Calculated properties

r2SCAN gives molybdenum disilicide (MoSi2) in I4/mmm (C11b structure, in shear on (001) along [110], other stresses relaxed) a relative change in shear-plane spacing at 1.4% shear strain of 0.0 %, a relative change in shear-plane spacing at 3.5% shear strain of 0.0 %, a relative change in shear-plane spacing at 7% shear strain of 0.1 %, a relative change in shear-plane spacing at 10.5% shear strain of 0.4 %, a relative change in shear-plane spacing at 14% shear strain of 0.7 % and a relative change in shear-plane spacing at 17.5% shear strain of 1.3 %.
r2SCAN predicts that aluminium oxide (Al2O3) in R-3c (corundum-type structure, in biaxial tension in (10-10), equal strains in the plane, free along its normal) (remark: past the first instability in r2SCAN) has an out-of-plane strain at 9.4% biaxial strain of -4.1 %, an out-of-plane strain at 9.8% biaxial strain of -4.3 %, an out-of-plane strain at 10% biaxial strain of -4.3 %, an out-of-plane strain at 10.2% biaxial strain of -4.4 %, an out-of-plane strain at 10.5% biaxial strain of -4.4 % and an out-of-plane strain at 11% biaxial strain of -4.2 %.
r2SCAN gives an ordered alloy with Be on 1 of 8 Ga sites in GaAs in F-43m (neutral Ga7BeAs8 cell of symmetry F-43m, in shear on (111) along [11-2], other stresses relaxed) a relative change in shear-plane spacing at 1.4% shear strain of 0.0 %, a relative change in shear-plane spacing at 3.5% shear strain of 0.0 %, a relative change in shear-plane spacing at 7% shear strain of -0.1 %, a relative change in shear-plane spacing at 10.5% shear strain of -0.1 %, a relative change in shear-plane spacing at 14% shear strain of -0.1 % and a relative change in shear-plane spacing at 17.5% shear strain of -0.2 %.
r2SCAN gives an ordered alloy with Se substituting for 1 of 16 Si atoms in silicon (Si) in Fd-3m (neutral Si15Se cell of symmetry F-43m, in shear on (111) along [11-2], other stresses relaxed) a relative change in shear-plane spacing at 37.6% shear strain of 0.0 %, a relative change in shear-plane spacing at 38.5% shear strain of 0.0 % and a relative change in shear-plane spacing at 39.4% shear strain of -0.1 %.
r2SCAN predicts that Mo in Im-3m (in shear on (110) along [1-10], other stresses relaxed) has a relative change in shear-plane spacing at 17.5% shear strain of 3.7 %, a relative change in shear-plane spacing at 18.4% shear strain of 4.2 %, a relative change in shear-plane spacing at 19.2% shear strain of 4.6 % and a relative change in shear-plane spacing at 21% shear strain of 5.6 %.
r2SCAN predicts that titanium mononitride (TiN) in Fm-3m (under a constant hydrostatic tension of 2 GPa, in shear on (110) along [1-10], other stresses relaxed, stress and strain counted from the hydrostatic state) has a relative change in shear-plane spacing at 1.4% shear strain of 0.0 %, a relative change in shear-plane spacing at 3.5% shear strain of 0.2 %, a relative change in shear-plane spacing at 7% shear strain of 0.6 % and a relative change in shear-plane spacing at 10.5% shear strain of 1.5 %.
r2SCAN gives CoSi2 in Fm-3m (fluorite-type structure, under a constant hydrostatic pressure of 4 GPa, in shear on (001) along [110], other stresses relaxed, stress and strain counted from the hydrostatic state) (remark: the structure may change to another form before the highest stress; past the first instability in r2SCAN) a relative change in shear-plane spacing at 14.9% shear strain of -1.7 %, a relative change in shear-plane spacing at 15.8% shear strain of -1.8 %, a relative change in shear-plane spacing at 16.6% shear strain of -1.9 %, a relative change in shear-plane spacing at 17.5% shear strain of -1.9 %, a relative change in shear-plane spacing at 21% shear strain of -2.0 % and a relative change in shear-plane spacing at 24.5% shear strain of -1.8 %.
r2SCAN predicts that magnesia (MgO) in Fm-3m (in shear on (001) along [110], other stresses relaxed) has a relative change in shear-plane spacing at 21% shear strain of 4.4 %, a relative change in shear-plane spacing at 24.5% shear strain of 6.6 %, a relative change in shear-plane spacing at 26.2% shear strain of 8.0 % and a relative change in shear-plane spacing at 28% shear strain of 9.6 %.
r2SCAN gives tungsten disilicide (WSi2) in I4/mmm (C11b structure, under a constant hydrostatic tension of 2 GPa, in shear on (110) along [1-11], other stresses relaxed, stress and strain counted from the hydrostatic state) a relative change in shear-plane spacing at 21% shear strain of 3.1 %, a relative change in shear-plane spacing at 24.5% shear strain of 4.1 % and a relative change in shear-plane spacing at 28% shear strain of 5.1 %.
r2SCAN predicts that nickel monoaluminide (NiAl) in Pm-3m (in biaxial tension in (111), equal strains in the plane, free along its normal) (remark: past the first instability in r2SCAN) has an out-of-plane strain at 22% biaxial strain of -5.0 % and an out-of-plane strain at 24% biaxial strain of -5.2 %.
r2SCAN gives LN (LiNbO3) in R3c (LiNbO3-type structure, in biaxial tension in (0001), equal strains in the plane, free along its normal) (remark: past the first instability in r2SCAN) an out-of-plane strain at 6% biaxial strain of -2.6 %, an out-of-plane strain at 8% biaxial strain of -2.7 %, an out-of-plane strain at 8.5% biaxial strain of -2.8 %, an out-of-plane strain at 9% biaxial strain of -2.6 %, an out-of-plane strain at 10% biaxial strain of -2.5 % and an out-of-plane strain at 12% biaxial strain of -1.7 %.
r2SCAN predicts that an ordered alloy with As substituting for 1 of 8 N atoms in aluminum nitride (AlN) in P63mc (wurtzite structure, neutral Al8N7As cell of symmetry P3m1, in shear on (10-10) along [-12-10], other stresses relaxed) has a relative change in shear-plane spacing at 17.5% shear strain of 2.3 %, a relative change in shear-plane spacing at 19.2% shear strain of 2.6 %, a relative change in shear-plane spacing at 21% shear strain of 3.0 %, a relative change in shear-plane spacing at 24.5% shear strain of 3.5 % and a relative change in shear-plane spacing at 28% shear strain of 4.0 %.